Q: What does PBEsol give for Mn6LuSe8 (No. 225) (uniaxial ε_[111] = +2%, ε_⊥ = 0) (remark: not the ground state)?
A: The mean NN distance is 2.524 Å, the distance from selenium to the closest atom in its first coordination shell is 2.488 Å and the longest center-to-vertex distance in the Se coordination polyhedron is 2.509 Å.